{"compound": "cubic Ga8As7N(111)", "space_group": "F-43m, no. 216", "system": "terminated by half a layer of Ga over 3 Ga and, on the other side, terminated by half a layer of Ga over As3N", "method": "r2SCAN meta-GGA", "mean surface energy [J/m²]": 1.02, "mean tensile surface stress averaged over directions [N/m]": 0.9}
{"compound": "trigonal BaCoO2(10-10)", "space_group": "P3121, no. 152", "system": "terminated by half a layer of CoO over CoO and, on the other side, terminated by half a layer of CoO over Ba", "method": "r²SCAN+U", "mean surface energy [J/m²]": 0.98, "empty surface states below conduction bottom [eV]": 0.64, "mean tensile surface stress averaged over directions [N/m]": -0.2}
{"compound": "orthorhombic TbIrGe2(001)", "space_group": "Immm, no. 71", "system": "terminated by 2 Tb over 2 Ge and, on the other side, terminated by 2 Ge over 2 Ir", "method": "r2SCAN meta-GGA", "mean surface energy [J/m²]": 1.36, "mean tensile surface stress averaged over directions [N/m]": -0.1}
{"compound": "cubic Ru2FeSi(111)", "space_group": "Fm-3m, no. 225", "system": "terminated by Si over Ru and, on the other side, terminated by Ru over Fe", "method": "r2SCAN meta-GGA", "mean surface energy [J/m²]": 3.00, "mean tensile surface stress averaged over directions [N/m]": 1.9}
{"compound": "NiSi3P2", "space_group": "P1", "system": "(-112) surface, ending in 2 Si over Si and, on the other side, ending in SiP over P", "method": "r2SCAN meta-GGA", "mean surface energy [J/m²]": 1.12, "mean tensile surface stress averaged over directions [N/m]": 0.4}
{"compound": "tetragonal Ba4SrSn5O15(100)", "space_group": "P4/mmm, no. 123", "system": "terminated by Ba4SrO5 over Sn5O10 and, on the other side, terminated by Sn5O10 over Ba4SrO5", "method": "r2SCAN meta-GGA", "mean surface energy [J/m²]": 1.21, "filled surface states above valence top [eV]": 0.22, "empty surface states below conduction bottom [eV]": 0.76, "mean tensile surface stress averaged over directions [N/m]": 2.1}
{"compound": "Ba2SrPt", "space_group": "Pnna", "system": "(011) surface, ending in Ba over Ba and Pt and, on the other side, ending in Sr over Ba", "method": "r2SCAN meta-GGA", "mean surface energy [J/m²]": 0.36, "mean tensile surface stress averaged over directions [N/m]": 0.1}
{"compound": "tetragonal Ba2Mn2OSe2F2(101)", "space_group": "I4/mmm, no. 139", "system": "terminated by MnO over Ba and, on the other side, terminated by Ba over F", "method": "r2SCAN meta-GGA", "mean surface energy [J/m²]": 0.70, "empty surface states below conduction bottom [eV]": 0.21, "mean tensile surface stress averaged over directions [N/m]": 0.5}
{"compound": "Cu2ZnSiTe2Se2", "space_group": "C2", "system": "(001) surface, ending in half a plane of Zn over Te", "method": "r2SCAN meta-GGA", "mean surface energy [J/m²]": 0.42, "mean tensile surface stress averaged over directions [N/m]": 0.2}
{"compound": "ZrAl8C7", "space_group": "R-3m", "system": "(0001) surface, ending in Al over C, Al and C", "method": "r2SCAN meta-GGA", "mean surface energy [J/m²]": 1.20, "mean tensile surface stress averaged over directions [N/m]": 2.6}
{"compound": "monoclinic MnTa2Se4(001)", "space_group": "C2/m, no. 12", "system": "terminated by Se over Mn and Ta and, on the other side, terminated by Se over Ta", "method": "r2SCAN meta-GGA", "mean surface energy [J/m²]": 0.96, "mean tensile surface stress averaged over directions [N/m]": 0.1}
{"compound": "rhombohedral Sr3Ag2(0001)", "space_group": "R-3, no. 148", "system": "terminated by Sr over 3 Sr and, on the other side, terminated by 3 Sr over 3 Ag", "method": "r2SCAN meta-GGA", "mean surface energy [J/m²]": 0.50, "mean tensile surface stress averaged over directions [N/m]": 0.4}
{"compound": "Mg2ZnS3", "space_group": "Cc", "system": "(001) surface, ending in S over Mg2Zn and, on the other side, ending in 2 S over Mg2Zn", "method": "r2SCAN meta-GGA", "mean surface energy [J/m²]": 1.11, "mean tensile surface stress averaged over directions [N/m]": -0.2}
{"compound": "C15 ScNi2(111)", "system": "terminated by half a layer of Sc over Ni and, on the other side, terminated by half a layer of Sc over 3 Ni", "method": "r2SCAN meta-GGA", "mean surface energy [J/m²]": 2.10, "mean tensile surface stress averaged over directions [N/m]": 1.8}
{"compound": "tetragonal BaNd2CoS5(001)", "space_group": "I4/mcm, no. 140", "system": "terminated by half a layer of S over BaCo and, on the other side, terminated by half a layer of S over Nd2S", "method": "r2SCAN meta-GGA", "mean surface energy [J/m²]": 0.78, "filled surface states above valence top [eV]": 0.28, "mean tensile surface stress averaged over directions [N/m]": 0.1}
{"compound": "Lu2Sn2O7", "space_group": "Fd-3m", "system": "(331) surface, ending in O over O and Lu3SnO4 and, on the other side, ending in 2 O over O", "method": "r2SCAN meta-GGA", "mean surface energy [J/m²]": 1.56, "mean tensile surface stress averaged over directions [N/m]": 2.4}
{"compound": "ErCoC2", "space_group": "Amm2", "system": "(011) surface, ending in Er over C and, on the other side, ending in Co over C", "method": "r2SCAN meta-GGA", "mean surface energy [J/m²]": 2.50, "mean tensile surface stress averaged over directions [N/m]": 1.3}
{"compound": "covellite CuS", "space_group": "P63/mmc", "system": "(10-11) surface, ending in S (out of CuS) over CuS and Cu and, on the other side, ending in Cu (out of CuS) over Cu, CuS2, CuS2, Cu, CuS and CuS", "method": "r2SCAN meta-GGA", "mean surface energy [J/m²]": 0.54, "mean tensile surface stress averaged over directions [N/m]": 0.5}
{"compound": "SrCaAuBi", "space_group": "F-43m", "system": "(111) surface, ending in half a plane of Au over Sr and, on the other side, ending in half a plane of Au over Ca", "method": "r²SCAN+rVV10", "mean surface energy [J/m²]": 0.65, "mean tensile surface stress averaged over directions [N/m]": 0.8}
{"compound": "LaScCu2Si2", "space_group": "P-3m1", "system": "(0001) surface, ending in Si over Cu and, on the other side, ending in La over Si", "method": "r2SCAN meta-GGA", "mean surface energy [J/m²]": 1.53, "mean tensile surface stress averaged over directions [N/m]": 1.0}
{"compound": "rhombohedral Ba3Lu4O9(10-11)", "space_group": "R3, no. 146", "system": "terminated by 2 O over Ba", "method": "r2SCAN meta-GGA", "mean surface energy [J/m²]": 1.45, "filled surface states above valence top [eV]": 0.22, "empty surface states below conduction bottom [eV]": 0.53, "mean tensile surface stress averaged over directions [N/m]": 0.5}
{"compound": "Ho2Sn2O7 pyrochlore(110)", "system": "terminated by 2 O over HoSn and, on the other side, terminated by HoSnO3 over 2 O", "method": "r2SCAN meta-GGA", "mean surface energy [J/m²]": 1.67, "mean tensile surface stress averaged over directions [N/m]": 1.6}
{"compound": "tetragonal ScTiCu4Ga2(101)", "space_group": "P4/mmm, no. 123", "system": "terminated by Cu over 2 Ga and, on the other side, terminated by Cu over ScTi", "method": "r2SCAN meta-GGA", "mean surface energy [J/m²]": 1.80, "mean tensile surface stress averaged over directions [N/m]": 2.0}
{"compound": "tetragonal La2MgPd4Al3(001)", "space_group": "P-4m2, no. 115", "system": "terminated by La over Al and, on the other side, terminated by Pd over MgAl", "method": "r2SCAN meta-GGA", "mean surface energy [J/m²]": 1.30, "mean tensile surface stress averaged over directions [N/m]": 0.5}